Simulation summary

According to r²SCAN+D3(BJ), Zn6Te5S (space group #8) ((001) plane strained biaxially by -1%) has a ΔE vs. the undeformed cell of 1.812 meV/atom and an average in-plane stress (tensile positive) of -1.102 GPa.

According to PET-MAD-S 1.6 (machine-learned potential), ZrGeO4 (space group #141) ((001) plane strained biaxially by -0.5%) has a ΔE vs. the undeformed cell of 0.654 meV/atom and an average in-plane stress (tensile positive) of -1.794 GPa.

According to r²SCAN+SOC, Rb2BiSbO4 (space group C2) (+3% uniaxial strain along [100]) has a ΔE vs. the undeformed cell of 1.890 meV/atom and a uniaxial stress σ (positive in tension) of 0.950 GPa.

At the TM level, Pd2CuSn (space group I4/mmm) (-3% biaxial strain in the (010) plane) (remark: doubtful) shows a ΔE vs. the undeformed cell of 14.86 meV/atom.

At the MACE-MPA-0 (machine-learned potential) level, AlMn2B2 MAB phase (space group #65) (+3% (001) biaxial strain, out-of-plane dimension fixed) shows a ΔE vs. the undeformed cell of 24.69 meV/atom and an average in-plane stress (tensile positive) of 13.43 GPa.

According to r²SCAN+D3(BJ)-ATM, RbBrF6 (space group #166) ((10-10) plane strained biaxially by +1.5%) has a ΔE vs. the undeformed cell of 0.900 meV/atom and an average in-plane stress (tensile positive) of 0.577 GPa.

At the MACE-MPA-0 (machine-learned potential) level, Cu2PdFe (space group #99) (+2% strain along the [100] axis, no transverse cell relaxation) shows a ΔE vs. the undeformed cell of 3.514 meV/atom and a uniaxial stress σ (positive in tension) of 4.195 GPa.

At the PET-OMat-S (machine-learned potential) level, gamma′-Co3Ti ((110) plane strained biaxially by +1.2%) shows a ΔE vs. the undeformed cell of 3.549 meV/atom and an average in-plane stress (tensile positive) of 4.068 GPa.